CH$_{3}$OH on Cl-precovered Mo(110) (8.9 Cl/nm²) (surface cell area 1.12 nm²) was studied in rev-vdW-DF2 (remark: this method missed its lab check on clean surfaces; it binds differently on the clean surface), where its coverage-induced change in adsorption energy from the clean surface (positive if weaker) equals 0.64 eV.
Within one-shot HSE06 on r2SCAN+rVV10 orbitals and geometries, a freestanding (001)-oriented ZrO$_{2}$ thin film 6 cation layers thick, cut from the ferroelectric orthorhombic Pca2_1 phase (polarization along c, 1×2 surface cell, positive and negative polar surfaces bearing 2 OH⁻ and 2 H⁺ respectively, Ba-doped (1 on Zr sites, with 1 O vacancy, per 53 Å² cell), dopants in the surface cation layer on the negative side) (remark: not checked against measurements; includes a lasting rearrangement of the host) is found to have a ΔE$_{sol}$ per Ba, B1 BaO → m-ZrO$_{2}$ of -2.087 eV per Ba.
Vacancy-mediated migration of calcium in trigonal ditantalum carbide (Ta$_{2}$C) in No. 164 (replacing tantalum, with a tantalum-site vacancy as its partner) was studied in optB86b-vdW on r2SCAN geometries (remark: the same calculation in r2SCAN missed its lab check), where its diffusion activation energy at constant vacancy concentration equals 2.69 eV.
Within DD-PBE0 on HSE06 geometries, a titanium–gallium defect pair (Ti$_{Zr}$–Ga$_{Zr}$) in monoclinic zirconium(IV) oxide in No. 14 (charge 0, spin 1/2, about C1 symmetry, nucleus: Ga with 4 O at 1.90 to 1.99 Å, part of the defect, 2.61 Å from the atom with the most spin) (remark: a lower, rearranged state exists; the isotropic part lacks core polarization) is found to have a gallium-69 contact hyperfine constant of -39.0 MHz and an axial hyperfine coupling constant b of ⁶⁹Ga (with A∥ = a + 2b) of 0.52 MHz.